formula; symmetry; theory; avg. NN distance at the Ti site (4 neighbors) [Å]
monoclinic SnTiS2Se2; C2, #5; PBEsol; 2.343